gaseous SiMe(NH2)2, name: diamido(methyl)silicon by G0W0@ωB97X-D3(BJ)//ωB97X-D3(BJ) (remark: not checked against measurements) → ionization energy of occupied level 13, counted from the highest, degenerate levels grouped 17.1 eV, ionization energy of occupied level 14, counted from the highest, degenerate levels grouped 22.3 eV, ionization energy of occupied level 15, counted from the highest, degenerate levels grouped 26.3 eV, ionization energy of occupied level 16, counted from the highest, degenerate levels grouped 26.9 eV
surface reaction CO2_ads → CO_ads + O_ads on Ir(211) with 9.1 × 10¹⁴ cm⁻² of preadsorbed O, slab area 1.09 × 10⁻¹⁴ cm² per cell by rev-vdW-DF2 (remark: this method missed its lab check on clean surfaces' barriers; the layer has a lower arrangement that the search missed; the layer rearranges into a higher form than its reference, and a lower one may exist; the search may have missed a lower arrangement of the layer) → reaction barrier measured from the adsorbed reactant 1.24 eV, E_TS − E(gas-phase reactant) 0.99 eV
Si, complex formed by platinum at a substitutional site and sulfur at a substitutional site, charge +1, spin 1/2, about C1 symmetry, nucleus: Si with 4 Si at 2.35 to 2.36 Å, 5.94 Å from the atom with the most spin by DD-PBE0 on HSE06 geometries (remark: the isotropic part lacks core polarization) → isotropic ²⁹Si hyperfine parameter A_iso -26.3 MHz, ²⁹Si dipolar hyperfine coupling T (A∥ = a_iso + 2T) -4.37 MHz
perovskite SrZrO3 with 1 Zr replaced by Zn and 2 Sr by La in a supercell of 8 formula units, most stable configuration found, fully relaxed, P1 symmetry, pseudocubic a ≤ b ≤ c by r²SCAN+rVV10 (remark: not checked against measurements) → lattice parameter along the a axis 4.082 Å, unit cell parameter b 4.090 Å, lattice constant c 4.091 Å, V/f.u. 68.30 Å^3, average cation–anion–cation bond angle between linked octahedra 153.5 °, largest deviation of α, β or γ from 90° 0.7 °
reaction Ru(cymene)(tmm)* → Ru(cyclo[C(C(CH3)2)CHCHC(CH3)CHCH])(tmm)* + H* on Ru(0001) precovered with 7.5 O per nm², 1.59 nm² cell, cymene: p-cymene, tmm: trimethylenemethane by RPBE//rev-vdW-DF2 (remark: the barrier may be too high, as the path starts above the reactants' lowest state; any barrier to entering the layer is left out) → E_TS − E(gas-phase reactant) 2.83 eV
6-atom niobium cluster on the (100) surface of copper, most favorable lying-down configuration by r²SCAN+rVV10 → shortest Nb-Nb distance in the cluster 2.32 Å, distance to the nearest surface Cu atom 2.57 Å, overall charge state of the cluster from Bader charge analysis 1.94 e, sum of the Hirshfeld spin moments of the cluster atoms 0.0 Bohr magnetons, E_adh, frozen free-cluster reference (positive = bound) 14.90 eV
Hf on Si's site near the interface of monoclinic HfO2(001) on amorphous SiO2, d = 0.9 Å from interface 2 into a-SiO2, local coordination 4 × O by r2SCAN (remark: one site in one model; one charge is only metastable; the same calculation in HSE06 missed its lab check) → E_t − E_V (0/-1, m-HfO2) 4.74 eV
the reaction HCOOH* → COOH* + H* on Mo(321) precovered with 2.7 CH2CHCH2 per nm², 1.11 nm² cell by optB88-vdW//rev-vdW-DF2 (remark: not checked against measurements) → energy of reaction with all species adsorbed separately -0.53 eV